Simulation summary

Calculations on the ALD surface step H₂O* + F* → HF* + OH* on Rh(111) with 11.9 nm⁻² of preadsorbed F (surface cell area 1.01 nm²) with r²SCAN+rVV10//rev-vdW-DF2 (remark: the same calculation in rev-vdW-DF2 missed its lab check on clean surfaces' barriers; an adsorbed state may be short-lived; the barrier may be too low, as DFT didn't follow the whole path; the slab's lower magnetic state isn't used) yield an E_TS − E(separately adsorbed products) of 1.11 eV.

Calculations on HCOOH* decomposition into HCO* and OH* on the Ru(0001) surface carrying 1.9 chd per nm² (1.59 nm² cell, chd: 1,3-cyclohexadiene) with r²SCAN+rVV10//rev-vdW-DF2 (remark: the same calculation in rev-vdW-DF2 missed its lab check on clean surfaces' barriers; an adsorbed state may be short-lived) yield an E_TS − E(separately adsorbed products) of 0.96 eV.

Calculations on Mo(C₆H₆)₂(a) → Mo(C₆H₆)(a) + C₆H₆(a) on oxygen-precovered molybdenum (110) at 11.4 O nm⁻² (surface cell area 1.75 nm²) with rev-vdW-DF2 (remark: this method missed its lab check on clean surfaces' barriers; the layer rearranges into a higher form than its reference, and a lower one may exist; the layer has a lower arrangement that the search missed; the path may rise further; only an estimate, as no saddle converged) yield an E_TS − E(separately adsorbed products) of 1.59 eV.

With r²SCAN+rVV10//rev-vdW-DF2, we obtain for the splitting of surface-bound SiHCl₃ into adsorbed SiCl₃ and one hydrogen adatom on the silicon-terminated (110) face of Mo₃Si precovered with 14.8 fluorine atoms per square nanometer (surface cell area 1.35 nm²) (remark: the same calculation in rev-vdW-DF2 missed its lab check on clean surfaces' barriers; the surface itself rearranges; the layer rearranges into a higher form than its reference, and a lower one may exist; the layer rearranges into a lower form than its reference; the layer has a lower arrangement that the search missed; counts from the reactant's rearranged layer; the top may be too high, as its layer is in a higher form than the reactant's; may include a further rebuilding of the surface; the barrier may be too low, as DFT didn't follow the whole path) an E_TS − E(separately adsorbed products) of 1.43 eV.